* MgBi₂S₆ (C2/m, #12): DFT (PBEsol) (remark: doubtful) average electron effective mass 0.33 m0
* Na₃AgBr₃I (Pm3̄m, #221): DFT (PBEsol) average electron effective mass 0.26 m0
* Na₂Li₂SrP₂ (R3̄m, #166): DFT (r2SCAN) average electron effective mass 0.42 m0
* Na₂In₂SeTe₃ (C2, #5): optPBE-vdW average electron effective mass 0.20 m0
* YScN₂ (Pmmn, #59): DFT (r2SCAN) (remark: doubtful) average electron effective mass 0.22 m0
* Na₂Au₂Ba₂Te₃Se (P1, #1): DFT (r2SCAN) (remark: doubtful) average electron effective mass 0.54 m0
* ordered CdS₀.₂Se₀.₈ (R3m, #160): hybrid DFT (HSE06) average electron effective mass 0.12 m0
* Cd2ZnO3 (Cc): LMBJ average electron effective mass 0.29 m0